{"compound": "amorphous HfO2 with 6.7 F per nm²", "system": "MoCl5 adsorbed on a full inhibitor layer of butanethiol (bound by BuSH + F* → C4H9S* + HF; 4.2 per nm²), less one molecule per cell,, 1.19 nm² cell", "method": "r2SCAN+rVV10", "remark": "one patch of a glass that a learned potential made; the slab has a lower form", "shortest distance from the molecule's Mo to the surface's F [Å]": 2.16, "h(Mo) of the precursor above the uppermost heavy atom of the unperturbed layer [Å]": -1.7, "sum of the Bader net atomic charges over the adsorbed molecule [e]": -0.08}